formula	symmetry	system	method	electronic DOS in a window of about ±0.2 eV centered on the Fermi energy [states/eV per atom]
monoclinic MoRuNi	P21/m	(010) facet, 8.4 Å thick	DFT (r2SCAN)	1.058